Computed values

HSE06 gives ZrPtGa (P63/mmc) an elastic modulus C33 of 166.0 GPa, an elastic modulus C44 of 50.08 GPa, a ν_VRH of 0.323, a longitudinal sound velocity vl (polycrystalline) of 4.603 km s⁻¹, a shear sound speed (polycrystalline) of 2.354 km s⁻¹ and a Debye temperature from elastic constants of 304.7 K. PBEsol gives SrPt3Ga4 (P4/mmm) an elastic modulus C33 of 149.2 GPa, an elastic modulus C44 of 31.16 GPa, a ν_VRH of 0.401, a longitudinal sound velocity vl (polycrystalline) of 3.698 km s⁻¹, a shear sound speed (polycrystalline) of 1.502 km s⁻¹ and a Debye temperature from elastic constants of 190.5 K. PBEsol predicts that MgScTi (P4/nmm) has an elastic modulus C33 of 87.19 GPa, an elastic modulus C44 of 57.14 GPa, an isotropically averaged Drude plasma energy of 3.339 eV, a basal-plane Drude plasma energy ħω_p of 3.820 eV, a c-axis unscreened plasma energy of 2.067 eV and a mean ρ0 × λ over crystal directions of 14.46 10⁻¹⁶ Ω m². PBEsol gives Sc4TiN4 (I4/m) an elastic modulus C33 of 359.5 GPa, an elastic modulus C44 of 119.5 GPa, a ν_VRH of 0.210, a longitudinal sound velocity vl (polycrystalline) of 8.977 km s⁻¹, a shear sound speed (polycrystalline) of 5.436 km s⁻¹ and a Debye temperature from elastic constants of 780.7 K.